Relaxed structures from a DFT study of interstitial H in amorphous In-Y oxide (In:Y = 5:1)

They can include metastable forms and reference structures, such as a clean host or a free molecule. Learned potentials proposed many of the starting structures, and made any amorphous part.

A periodic cell (HIn50O90Y10, charge +1), relaxed in r2SCAN:
151
Lattice="12.6432 0 0 0 12.6432 0 0 0 12.6432" pbc="T T T"
In 6.969 5.047 0.029
Y 10.074 3.422 0.057
O 10.881 9.355 0.1
O 9.655 1.248 0.151
In 0.758 5.436 0.271
In 10.28 7.027 0.298
O 6.56 12.588 0.29
O 6.237 6.915 0.601
O 8.993 5.339 0.775
O 12.61 7.238 0.75
In 4.034 6.101 0.878
In 6.534 1.921 1.122
O 12.047 4.108 1.232
O 2.334 4.383 1.171
In 3.694 10.062 1.233
O 2.683 11.909 1.168
O 12.006 1.013 1.349
O 9.01 11.598 1.294
O 4.466 1.993 1.458
In 0.859 2.512 1.608
O 7.558 9.355 1.577
O 4.184 8.067 1.733
In 0.534 11.874 1.835
O 0.983 9.644 1.928
O 6.577 3.953 1.981
In 9.841 9.84 1.986
In 7.055 11.446 2.096
O 9.725 3.068 2.323
O 10.466 7.78 2.277
Y 9.97 0.798 2.46
In 6.501 7.801 2.476
O 5.008 11.271 2.454
O 7.635 0.925 2.571
H 1.702 9.628 2.627
In 3.716 0.386 2.721
O 11.309 11.325 2.737
In 0.014 7.781 2.849
O 1.613 0.856 2.862
O 4.254 5.53 2.975
In 8.246 4.426 3.086
O 1.806 6.804 3.322
In 5.218 3.648 3.532
O 0.946 3.333 3.607
Y 11.439 3.998 3.579
O 3.018 9.679 3.64
O 7.675 6.562 3.673
In 2.332 4.844 3.843
In 3.669 7.663 3.812
O 5.016 1.553 3.972
In 9.722 7.17 4.135
O 9.514 9.53 4.123
O 11.279 1.766 4.165
O 5.691 8.564 4.239
O 11.816 6.378 4.332
O 6.855 11.475 4.42
O 9.677 4.892 4.466
In 4.919 10.601 4.522
In 7.055 1.059 4.554
In 0.594 1.242 4.622
O 0.115 8.984 4.626
O 7.072 3.381 4.664
In 11.366 10.549 4.719
O 3.404 12.253 4.806
O 9.072 0.361 5.014
O 3.791 3.707 5.059
O 0.246 11.897 5.133
Y 1.93 10.512 5.417
O 4.232 6.851 5.715
In 8.457 10.938 5.706
O 1.708 5.345 5.85
In 0.446 7.118 5.915
Y 6.767 7.343 5.901
Y 3.814 1.533 5.956
In 10.251 1.79 6.024
O 11.668 3.653 6.093
O 9.228 6.865 6.141
O 6.276 1.393 6.449
O 1.465 1.649 6.432
O 4.124 10.076 6.397
In 10.097 4.996 6.569
O 7.876 9.15 6.628
O 10.406 10.482 6.59
O 1.762 8.54 6.701
In 6.934 3.372 6.838
In 3.918 5.054 6.785
O 9.02 3.196 7.141
In 1.011 3.78 7.12
O 6.163 5.277 7.081
In 3.732 8.139 7.351
In 9.826 8.41 7.411
O 1.782 11.353 7.522
O 11.848 7.747 7.63
O 3.218 3.273 7.671
O 5.786 8.093 7.72
O 8.088 11.727 7.771
O 4.289 0.488 7.894
O 10.847 1.008 7.888
In 0.571 0.402 8.093
In 3.734 11.146 8.176
In 6.518 0.366 8.307
O 1.2 5.59 8.449
Y 0.665 9.473 8.505
In 10.165 11.658 8.484
O 10.691 5.112 8.592
O 0.178 2.677 8.676
O 4.01 6.26 8.717
O 8.251 7.166 8.705
O 5.999 2.607 8.782
Y 7.182 9.5 8.792
O 12.193 11.338 8.871
O 3.001 9.307 9.049
In 10.766 2.893 9.066
In 6.171 6.43 9.056
O 9.542 9.642 9.07
O 5.594 11.105 9.183
In 3.819 1.927 9.312
In 12.236 6.334 9.546
O 1.778 0.789 9.835
In 2.619 5.431 10.036
In 9.124 5.837 10.053
O 7.245 0.693 10.307
In 7.33 2.876 10.316
O 0.234 8.261 10.311
O 9.301 3.542 10.357
O 5.946 8.137 10.373
O 3.069 3.418 10.542
O 7.115 5.139 10.458
In 0.967 2.688 10.636
O 10.132 11.856 10.772
Y 3.831 8.589 10.907
O 0.758 4.828 10.971
O 4.151 0.565 11.071
O 11.606 2.282 11.1
In 9.713 9.714 11.094
O 7.673 10.482 11.142
O 10.869 5.983 11.208
In 5.662 11.768 11.218
O 8.797 7.828 11.637
In 2.274 12.371 11.721
O 2.89 6.743 11.764
O 2.481 10.026 11.892
In 8.435 12.469 11.901
In 11.458 0.395 11.96
In 6.92 8.698 12.18
Y 0.445 9.208 12.265
O 5.118 9.967 12.255
O 0.297 11.604 12.29
O 7.559 3.005 12.353
O 4.91 4.593 12.385
O 1.767 1.839 12.477
In 3.571 3.03 12.578

A periodic cell (HIn50O90Y10, charge +1), relaxed in HSE06:
151
Lattice="12.6432 0 0 0 12.6432 0 0 0 12.6432" pbc="T T T"
In 6.978 5.047 0.034
Y 10.054 3.395 0.081
O 10.89 9.369 0.082
O 9.652 1.231 0.166
In 0.713 5.409 0.275
In 10.269 7.053 0.262
O 6.568 12.588 0.281
O 9.028 5.335 0.624
O 6.252 6.915 0.625
O 12.637 7.233 0.75
In 4.035 6.116 0.873
In 6.522 1.918 1.127
O 12.027 4.08 1.235
O 2.319 4.418 1.152
In 3.703 10.061 1.223
O 2.674 11.897 1.185
O 9.003 11.593 1.316
O 11.996 1.001 1.358
O 4.46 1.968 1.426
In 0.841 2.499 1.615
O 7.539 9.365 1.584
O 4.159 8.064 1.734
In 0.525 11.871 1.838
O 0.964 9.648 1.936
O 6.592 3.949 2.007
In 9.849 9.84 1.981
In 7.048 11.449 2.087
O 10.459 7.776 2.248
O 9.706 3.073 2.342
O 5.006 11.273 2.449
Y 9.957 0.791 2.468
In 6.531 7.797 2.487
O 7.614 0.925 2.579
H 1.691 9.627 2.616
In 3.706 0.383 2.723
O 11.305 11.323 2.74
In 0.014 7.775 2.839
O 1.601 0.854 2.868
O 4.216 5.513 2.971
In 8.221 4.373 3.173
O 1.791 6.82 3.417
In 5.198 3.656 3.535
O 0.941 3.345 3.589
Y 11.435 3.985 3.599
O 7.696 6.553 3.674
O 3.031 9.671 3.656
In 3.675 7.657 3.812
In 2.316 4.852 3.883
O 4.993 1.569 3.964
In 9.732 7.169 4.123
O 9.532 9.515 4.11
O 11.271 1.759 4.185
O 5.696 8.54 4.234
O 11.807 6.387 4.311
O 6.849 11.463 4.424
O 9.684 4.891 4.473
In 4.918 10.587 4.507
In 7.024 1.043 4.558
In 0.578 1.221 4.625
O 0.112 8.976 4.616
O 7.031 3.372 4.683
In 11.373 10.533 4.712
O 3.419 12.252 4.804
O 9.043 0.38 5.022
O 3.786 3.716 5.071
O 0.263 11.87 5.101
Y 1.949 10.515 5.415
O 4.216 6.843 5.723
In 8.452 10.941 5.709
O 1.679 5.34 5.875
In 0.459 7.138 5.878
Y 6.773 7.345 5.913
Y 3.808 1.536 5.961
In 10.225 1.797 6.035
O 11.661 3.654 6.097
O 9.256 6.873 6.136
O 1.451 1.643 6.424
O 4.138 10.07 6.387
O 6.263 1.391 6.451
In 10.096 4.996 6.574
O 7.88 9.15 6.631
O 10.393 10.488 6.568
O 1.765 8.546 6.702
In 3.924 5.049 6.802
In 6.918 3.364 6.851
O 8.994 3.217 7.103
In 1.001 3.777 7.135
O 6.162 5.269 7.084
In 3.74 8.139 7.344
In 9.83 8.419 7.408
O 1.809 11.361 7.522
O 11.856 7.755 7.619
O 3.219 3.263 7.672
O 5.793 8.085 7.718
O 8.097 11.742 7.759
O 4.287 0.494 7.897
O 10.801 1.035 7.9
In 0.603 0.407 8.106
In 3.765 11.145 8.153
In 6.528 0.368 8.309
O 1.205 5.563 8.484
Y 0.691 9.494 8.49
In 10.166 11.665 8.471
O 10.702 5.091 8.584
O 0.185 2.659 8.682
O 4.015 6.243 8.71
O 8.258 7.153 8.712
O 6.022 2.594 8.791
Y 7.186 9.49 8.791
O 12.193 11.358 8.815
O 3.029 9.32 9.034
In 10.785 2.888 9.084
In 6.175 6.433 9.063
O 9.543 9.652 9.065
O 5.62 11.112 9.161
In 3.811 1.913 9.32
In 12.246 6.384 9.498
O 1.771 0.802 9.857
In 2.627 5.424 10.047
In 9.136 5.807 10.034
O 7.26 0.695 10.304
In 7.342 2.873 10.323
O 0.288 8.3 10.287
O 9.312 3.539 10.36
O 5.948 8.143 10.371
O 7.125 5.138 10.454
In 0.971 2.691 10.647
O 3.088 3.408 10.554
O 10.137 11.858 10.78
Y 3.832 8.603 10.897
O 4.139 0.491 11.033
O 0.769 4.812 10.99
O 11.614 2.269 11.11
O 10.883 6.13 11.12
In 9.7 9.728 11.091
O 7.667 10.496 11.146
In 5.681 11.756 11.206
O 2.958 6.743 11.723
O 8.779 7.889 11.666
In 2.28 12.38 11.746
O 2.484 10.004 11.924
In 8.436 12.471 11.9
In 11.455 0.391 11.97
In 6.907 8.705 12.186
O 5.118 9.969 12.247
Y 0.447 9.207 12.257
O 0.309 11.619 12.292
O 7.535 2.996 12.357
O 4.923 4.594 12.431
O 1.771 1.856 12.494
In 3.551 3.072 12.606

A periodic cell (In50O90Y10), relaxed in r2SCAN:
150
Lattice="12.6432 0 0 0 12.6432 0 0 0 12.6432" pbc="T T T"
Y 10.077 3.448 0.068
In 6.986 5.071 0.061
O 10.875 9.393 0.075
O 9.638 1.271 0.162
In 0.743 5.447 0.275
In 10.298 7.07 0.305
O 6.541 12.614 0.321
O 6.235 6.924 0.642
O 12.623 7.264 0.715
O 9.016 5.364 0.789
In 4.029 6.094 0.889
In 6.544 1.949 1.15
O 2.735 11.928 1.102
O 12.062 4.093 1.232
O 2.356 4.442 1.155
O 9.006 11.62 1.314
O 12.003 0.998 1.363
O 4.471 2.048 1.508
In 3.465 9.996 1.513
In 0.854 2.478 1.605
O 7.553 9.378 1.596
O 1.14 9.663 1.672
O 4.165 8.024 1.789
In 0.574 11.8 1.788
O 6.605 3.975 2.013
In 9.856 9.87 1.995
In 7.039 11.456 2.113
O 9.746 3.086 2.336
O 10.51 7.854 2.263
Y 9.99 0.814 2.47
In 6.545 7.804 2.511
O 4.998 11.274 2.5
O 7.647 0.942 2.588
In 3.735 0.387 2.719
In 0.189 7.983 2.746
O 11.349 11.32 2.746
O 1.617 0.806 2.849
O 4.255 5.503 2.999
In 8.275 4.441 3.121
In 5.231 3.63 3.545
O 1.815 6.853 3.495
O 0.987 3.319 3.586
Y 11.481 4.025 3.575
O 7.753 6.568 3.674
O 3.169 9.665 3.758
In 2.353 4.844 3.862
In 3.734 7.635 3.871
O 5.047 1.537 3.994
In 9.812 7.196 4.12
O 9.531 9.566 4.143
O 11.315 1.782 4.165
O 11.861 6.426 4.242
O 5.774 8.544 4.288
O 6.889 11.488 4.44
O 9.725 4.889 4.488
In 7.086 1.068 4.579
In 0.628 1.227 4.616
O 0.154 9.065 4.578
In 4.972 10.601 4.569
O 7.097 3.383 4.686
In 11.375 10.586 4.741
O 3.391 12.279 4.821
O 9.107 0.372 5.03
O 3.818 3.689 5.081
O 0.229 11.929 5.251
Y 1.957 10.53 5.405
O 4.3 6.813 5.742
In 8.475 10.943 5.729
In 0.506 7.143 5.792
O 1.737 5.329 5.863
Y 6.846 7.327 5.936
Y 3.838 1.523 5.978
In 10.299 1.805 6.027
O 11.704 3.671 6.09
O 9.278 6.888 6.131
O 1.48 1.657 6.435
O 4.188 10.101 6.443
O 6.314 1.389 6.481
In 10.14 5.018 6.578
O 1.804 8.54 6.646
O 10.414 10.497 6.616
O 7.906 9.157 6.657
In 3.961 5.028 6.812
In 6.974 3.366 6.864
In 1.035 3.783 7.134
O 6.217 5.27 7.105
O 9.068 3.205 7.158
In 3.775 8.131 7.328
In 9.864 8.425 7.424
O 1.814 11.341 7.534
O 11.887 7.76 7.559
O 3.24 3.251 7.678
O 5.824 8.086 7.731
O 8.074 11.719 7.804
O 4.317 0.478 7.922
O 10.858 1.003 7.897
In 0.58 0.384 8.072
In 3.746 11.133 8.218
In 6.518 0.367 8.359
O 1.234 5.571 8.466
Y 0.711 9.447 8.489
In 10.178 11.657 8.508
O 10.703 5.129 8.604
O 0.164 2.691 8.675
O 4.045 6.223 8.711
O 8.263 7.165 8.71
O 6.006 2.634 8.795
Y 7.175 9.516 8.807
O 12.21 11.319 8.872
O 3.041 9.236 8.989
In 10.757 2.899 9.069
In 6.176 6.447 9.087
O 9.528 9.645 9.093
In 3.831 1.943 9.325
O 5.574 11.11 9.278
In 12.256 6.321 9.54
O 1.799 0.829 9.8
In 2.638 5.465 10.057
In 9.131 5.853 10.071
O 7.256 0.737 10.327
In 7.323 2.904 10.341
O 0.241 8.221 10.262
O 9.298 3.564 10.361
O 5.927 8.174 10.393
O 3.074 3.447 10.549
O 7.122 5.166 10.492
In 0.97 2.711 10.625
O 10.098 11.877 10.774
Y 3.798 8.664 10.934
O 0.761 4.846 10.975
O 4.168 0.654 11.111
O 11.604 2.309 11.105
In 9.653 9.733 11.119
O 10.867 5.999 11.223
O 7.618 10.505 11.198
In 5.568 11.745 11.326
O 2.364 10.208 11.501
O 8.758 7.851 11.678
In 2.265 12.371 11.659
O 2.92 6.784 11.762
In 8.404 12.496 11.908
In 11.428 0.426 11.969
In 6.856 8.723 12.223
Y 0.428 9.306 12.183
O 0.262 11.667 12.262
O 7.57 3.028 12.378
O 4.932 4.59 12.405
O 4.986 9.962 12.379
O 1.766 1.866 12.469
In 3.58 3.028 12.576

A periodic cell (HIn50O90Y10, charge -1), relaxed in r2SCAN:
151
Lattice="12.6432 0 0 0 12.6432 0 0 0 12.6432" pbc="T T T"
O 10.908 9.455 0.047
Y 10.09 3.495 0.051
In 6.959 5.039 0.072
O 9.62 1.286 0.153
In 10.334 7.04 0.275
O 6.553 12.598 0.342
In 0.858 5.431 0.495
O 9.01 5.381 0.641
O 6.267 6.921 0.618
O 12.534 7.283 0.591
In 4.029 6.249 0.787
O 2.753 11.922 1.088
In 6.574 1.938 1.152
H 2.213 6.557 1.177
O 12.022 4.143 1.306
O 8.996 11.627 1.318
O 11.978 0.989 1.363
O 2.249 4.009 1.386
O 4.511 2.026 1.537
In 3.529 9.996 1.471
In 0.824 2.444 1.634
O 7.59 9.348 1.603
O 1.228 9.671 1.552
In 0.586 11.81 1.763
O 4.325 8.082 1.853
In 9.874 9.863 1.923
O 6.624 3.969 2.041
In 7.044 11.433 2.129
O 9.682 3.114 2.31
O 10.594 7.843 2.278
Y 9.962 0.826 2.452
In 6.572 7.761 2.512
O 5.002 11.241 2.508
O 7.634 0.932 2.615
In 0.249 8.089 2.553
In 3.719 0.35 2.726
O 11.369 11.261 2.69
O 1.606 0.782 2.87
O 4.136 5.508 2.963
In 8.219 4.339 3.314
In 5.107 3.578 3.437
Y 11.382 3.944 3.636
O 7.882 6.494 3.631
O 1.589 6.819 3.634
O 0.841 3.253 3.7
O 3.14 9.582 3.739
In 2.261 4.754 3.819
In 3.67 7.546 3.831
O 4.996 1.484 4.002
O 9.476 9.594 4.09
O 11.258 1.688 4.156
In 9.795 7.418 4.152
O 5.82 8.481 4.297
O 6.862 11.457 4.439
O 12.597 8.915 4.461
In 7.02 1.052 4.591
In 0.571 1.208 4.643
In 4.969 10.517 4.555
O 6.878 3.374 4.719
O 11.458 6.089 4.654
In 11.342 10.579 4.701
O 3.401 12.204 4.821
O 9.54 4.015 4.879
O 3.727 3.623 5.014
O 9.023 0.389 5.079
O 0.261 11.844 5.109
Y 1.963 10.502 5.374
O 4.292 6.773 5.69
In 0.468 7.083 5.679
In 8.439 10.965 5.753
O 1.731 5.282 5.874
Y 3.814 1.477 5.976
In 10.172 1.931 5.994
Y 6.821 7.286 5.956
O 9.166 6.824 6.072
O 11.757 3.547 6.207
O 4.172 10.058 6.428
O 6.279 1.378 6.499
O 1.475 1.577 6.455
In 10.332 5.105 6.499
O 1.762 8.501 6.533
O 7.905 9.138 6.64
O 10.386 10.513 6.569
In 3.956 4.971 6.739
In 7.01 3.352 6.886
O 6.211 5.248 7.092
In 1.053 3.728 7.16
In 3.73 8.076 7.267
O 9.028 3.094 7.431
O 11.837 7.777 7.418
In 9.812 8.358 7.424
O 1.756 11.317 7.479
O 3.247 3.204 7.648
O 5.792 8.083 7.723
O 10.898 0.962 7.829
O 8.012 11.684 7.831
O 4.309 0.432 7.939
In 0.54 0.371 8.094
In 3.679 11.103 8.188
In 6.48 0.361 8.359
Y 0.633 9.386 8.388
O 1.22 5.5 8.537
In 10.177 11.664 8.467
O 10.71 5.159 8.57
O 4.04 6.171 8.597
O 0.15 2.692 8.728
O 8.267 7.159 8.692
O 5.974 2.61 8.807
Y 7.166 9.513 8.8
O 2.945 9.185 8.883
O 12.195 11.269 8.878
In 10.71 2.898 8.992
In 6.153 6.427 9.063
O 9.524 9.653 9.054
In 3.815 1.933 9.328
O 5.462 11.002 9.338
In 12.282 6.225 9.661
O 1.817 0.832 9.762
In 9.115 5.809 10.041
In 2.7 5.475 10.05
O 0.146 8.22 10.197
O 7.202 0.695 10.337
In 7.334 2.887 10.306
O 9.299 3.559 10.371
O 6.023 8.173 10.367
O 7.086 5.151 10.469
O 3.086 3.445 10.565
In 0.963 2.758 10.653
O 10.098 11.906 10.745
Y 3.909 8.808 10.776
O 4.178 0.709 11.146
O 11.597 2.347 11.122
O 0.876 4.902 11.146
In 9.687 9.748 11.077
O 10.843 5.91 11.2
O 7.641 10.508 11.193
In 5.57 11.791 11.327
O 2.378 10.271 11.389
O 3.221 6.913 11.489
In 2.257 12.402 11.632
O 8.818 7.884 11.671
In 8.41 12.486 11.906
In 11.425 0.457 11.953
Y 0.443 9.35 12.062
In 6.902 8.721 12.217
O 0.252 11.683 12.246
O 7.518 3.015 12.346
O 1.726 1.786 12.429
O 5.02 9.982 12.382
O 4.859 4.59 12.507
In 3.55 2.966 12.611

A periodic cell (HIn50O90Y10, charge -1), relaxed in HSE06:
151
Lattice="12.6432 0 0 0 12.6432 0 0 0 12.6432" pbc="T T T"
In 3.529 3.021 0.002
O 10.926 9.481 0.017
Y 10.094 3.434 0.076
In 6.973 5.042 0.054
O 9.618 1.263 0.18
In 10.326 7.07 0.192
O 6.558 12.606 0.33
O 9.067 5.359 0.392
In 0.848 5.402 0.493
O 12.516 7.25 0.585
O 6.291 6.913 0.668
In 4.037 6.268 0.798
O 2.738 11.898 1.124
In 6.563 1.946 1.158
H 2.2 6.53 1.182
O 12.02 4.108 1.31
O 8.991 11.623 1.329
O 11.971 0.976 1.386
O 2.232 3.999 1.426
O 4.509 1.992 1.487
In 3.53 9.995 1.484
In 0.824 2.425 1.646
O 7.542 9.376 1.621
O 1.203 9.647 1.588
In 0.581 11.796 1.78
O 4.301 8.088 1.854
In 9.861 9.856 1.9
O 6.647 3.973 2.066
In 7.04 11.447 2.12
O 10.512 7.829 2.204
O 9.665 3.128 2.329
Y 9.949 0.807 2.461
In 6.66 7.74 2.544
In 0.222 8.045 2.52
O 5.002 11.247 2.513
O 7.617 0.936 2.622
In 3.727 0.361 2.723
O 11.37 11.229 2.682
O 1.608 0.771 2.884
O 4.111 5.506 2.981
In 8.215 4.325 3.381
In 5.121 3.62 3.467
O 7.974 6.481 3.638
O 1.58 6.836 3.647
O 0.837 3.238 3.71
Y 11.379 3.885 3.654
In 2.245 4.749 3.837
In 3.674 7.542 3.825
O 3.158 9.581 3.778
O 4.988 1.533 3.981
O 9.444 9.631 4.068
O 11.251 1.641 4.174
In 9.932 7.477 4.163
O 5.839 8.428 4.303
O 12.195 8.639 4.421
O 6.863 11.455 4.445
In 5.012 10.482 4.538
In 6.997 1.045 4.595
In 0.557 1.169 4.645
O 11.467 5.981 4.681
In 11.34 10.538 4.681
O 6.862 3.392 4.751
O 3.463 12.239 4.83
O 9.535 3.94 4.925
O 3.732 3.655 5.035
O 0.308 11.751 5.009
O 8.998 0.391 5.081
Y 2.081 10.603 5.421
O 4.216 6.787 5.707
In 0.479 7.061 5.668
In 8.451 10.964 5.747
O 1.693 5.269 5.881
Y 3.825 1.512 5.983
In 10.141 1.915 6.013
Y 6.876 7.29 5.989
O 9.236 6.871 6.057
O 11.749 3.493 6.233
O 1.463 1.548 6.442
In 10.362 5.104 6.45
O 4.212 10.084 6.428
O 6.264 1.382 6.494
O 1.711 8.565 6.487
O 10.405 10.48 6.56
O 7.91 9.15 6.656
In 3.941 4.987 6.768
In 6.992 3.35 6.912
O 6.197 5.252 7.096
In 1.039 3.706 7.168
In 3.73 8.109 7.248
O 8.97 2.997 7.476
O 11.842 7.719 7.539
In 9.813 8.37 7.451
O 1.804 11.368 7.509
O 3.226 3.209 7.653
O 5.792 8.077 7.712
O 10.899 0.956 7.829
O 8.043 11.703 7.811
O 4.317 0.466 7.938
In 0.55 0.411 8.136
In 3.739 11.138 8.189
In 6.508 0.376 8.357
Y 0.684 9.466 8.379
O 10.687 5.111 8.5
O 1.199 5.474 8.548
In 10.179 11.666 8.461
O 4.012 6.18 8.615
O 0.153 2.669 8.745
O 8.252 7.153 8.676
O 5.984 2.61 8.82
Y 7.164 9.508 8.801
O 12.199 11.302 8.846
O 2.99 9.23 8.856
In 10.713 2.894 8.966
In 6.127 6.44 9.073
O 9.519 9.664 9.071
In 3.815 1.929 9.346
O 5.528 11.049 9.291
In 12.243 6.414 9.425
O 1.81 0.847 9.799
In 9.119 5.757 9.975
In 2.654 5.465 10.068
O 0.319 8.294 10.163
O 7.26 0.726 10.312
In 7.367 2.892 10.296
O 9.337 3.57 10.378
O 7.09 5.151 10.443
O 5.991 8.19 10.367
O 3.114 3.438 10.583
In 0.956 2.751 10.68
Y 3.865 8.789 10.78
O 10.096 11.909 10.761
O 10.846 6.266 10.959
O 4.178 0.606 11.088
O 11.598 2.311 11.142
In 9.646 9.78 11.096
O 0.887 4.846 11.179
O 7.602 10.546 11.198
In 5.596 11.755 11.319
O 2.382 10.266 11.42
O 3.234 6.89 11.493
In 2.273 12.399 11.657
O 8.756 7.999 11.762
In 8.402 12.508 11.898
In 11.427 0.436 11.975
Y 0.446 9.353 12.067
In 6.85 8.741 12.24
O 7.49 3.01 12.339
O 0.269 11.688 12.266
O 4.997 9.969 12.367
O 1.749 1.787 12.451
O 4.87 4.607 12.559

A periodic cell (HIn50O90Y10, charge +1), relaxed in r2SCAN:
151
Lattice="12.6432 0 0 0 12.6432 0 0 0 12.6432" pbc="T T T"
O 10.851 9.315 0.046
Y 10.042 3.46 0.081
In 6.96 5.091 0.087
O 9.624 1.275 0.194
In 0.665 5.451 0.22
In 10.149 7.118 0.279
O 6.519 0 0.351
O 8.971 5.418 0.641
O 0.585 7.417 0.71
In 3.969 5.92 0.758
O 6.059 6.95 0.785
O 2.31 4.377 1.05
O 2.756 12.044 1.102
In 6.576 1.989 1.171
O 12.01 4.165 1.239
H 2.374 7.787 1.186
O 8.978 11.615 1.285
O 12.001 1.071 1.396
O 3.331 7.924 1.378
In 3.439 10.104 1.404
O 4.497 2.132 1.592
In 0.865 2.565 1.597
O 7.65 9.32 1.575
O 1.106 9.862 1.73
In 9.887 9.871 1.941
In 0.557 11.931 1.865
O 6.641 4.042 2.082
In 7.053 11.452 2.115
O 10.716 7.778 2.229
O 9.705 3.131 2.337
Y 9.97 0.816 2.481
In 6.948 7.645 2.548
O 5.009 11.229 2.468
O 7.64 0.958 2.621
In 3.761 0.391 2.734
In 0.283 8.149 2.658
O 11.274 11.341 2.712
O 1.671 0.92 2.865
O 4.12 5.563 2.92
In 8.255 4.301 3.377
In 5.136 3.579 3.457
O 0.9 3.357 3.591
Y 11.402 3.931 3.669
O 8.135 6.453 3.707
O 1.645 6.894 3.699
O 3.235 9.544 3.664
In 3.739 7.532 3.808
In 2.273 4.841 3.89
O 5.04 1.488 4.021
O 5.81 8.362 4.114
O 9.471 9.577 4.064
O 11.308 1.683 4.178
In 10.069 7.482 4.246
O 6.899 11.437 4.415
In 5.028 10.493 4.509
In 7.052 1.051 4.613
In 0.614 1.22 4.63
O 12.226 8.698 4.558
In 11.338 10.617 4.707
O 6.885 3.388 4.758
O 11.541 5.986 4.759
O 0.39 11.772 4.846
O 3.471 12.195 4.804
O 9.567 3.933 4.939
O 3.752 3.66 4.997
O 9.058 0.381 5.072
Y 2.081 10.537 5.372
O 4.317 6.798 5.704
In 0.501 7.038 5.808
In 8.46 10.976 5.776
O 1.78 5.285 5.9
Y 3.845 1.49 5.976
In 10.194 1.924 6.022
Y 6.879 7.283 5.984
O 9.26 6.851 6.115
O 11.797 3.521 6.213
O 1.506 1.556 6.437
O 4.229 10.053 6.408
O 6.318 1.381 6.525
In 10.338 5.065 6.536
O 1.77 8.546 6.533
O 7.912 9.148 6.644
O 10.421 10.512 6.582
In 3.996 4.993 6.751
In 7.035 3.359 6.927
O 6.242 5.268 7.117
In 1.068 3.72 7.163
In 3.748 8.09 7.299
O 9.053 3.098 7.484
In 9.822 8.367 7.482
O 1.789 11.341 7.455
O 3.256 3.226 7.633
O 11.864 7.752 7.603
O 5.816 8.085 7.723
O 10.899 0.951 7.847
O 8.039 11.686 7.841
O 4.309 0.46 7.932
In 0.554 0.395 8.125
In 3.729 11.119 8.182
In 6.516 0.379 8.389
O 1.198 5.574 8.414
Y 0.685 9.447 8.42
In 10.188 11.668 8.505
O 10.718 5.158 8.608
O 4.03 6.205 8.61
O 0.167 2.637 8.707
O 8.257 7.188 8.723
O 5.98 2.648 8.835
Y 7.143 9.533 8.814
O 3.011 9.236 8.948
O 12.22 11.295 8.903
In 10.716 2.897 9.031
In 6.148 6.447 9.094
O 9.511 9.668 9.09
In 3.84 1.952 9.31
O 5.515 11.118 9.328
In 12.267 6.383 9.521
O 1.835 0.797 9.806
In 2.62 5.425 9.957
In 9.141 5.833 10.055
O 7.245 0.766 10.349
In 7.34 2.943 10.347
O 0.353 8.273 10.25
O 9.322 3.63 10.422
O 5.879 8.179 10.399
O 3.032 3.433 10.518
O 7.105 5.199 10.507
In 0.937 2.72 10.639
O 10.087 11.876 10.798
O 0.713 4.865 10.924
Y 3.756 8.649 10.913
O 11.569 2.318 11.109
In 9.587 9.761 11.12
O 4.179 0.788 11.216
O 10.89 6.197 11.206
O 7.56 10.535 11.211
In 5.543 11.79 11.354
O 3.08 6.667 11.576
O 2.415 10.242 11.611
O 8.644 7.903 11.672
In 2.236 12.415 11.673
In 8.385 12.52 11.914
In 11.412 0.454 11.992
Y 0.419 9.395 12.139
In 6.778 8.739 12.242
O 0.249 11.713 12.303
O 7.589 3.048 12.397
O 4.985 4.429 12.399
O 4.973 9.959 12.423
O 1.722 1.851 12.458
In 3.619 2.852 12.492
